Simulation summary

When a (111)-oriented Pd7Li surface [Fm-3m] is calculated with DFT-r2SCAN, the adsorption energy of whole H2S in r2SCAN is -0.82 eV.
We ran DFT-r2SCAN on WTl3O7 [Cmcm] and found that its density is 9.89 g/cm³, its energy above competing phases is 39 meV/atom, its cohesive energy is 4.43 eV/atom and its states at Fermi level is 0.09 per eV per atom.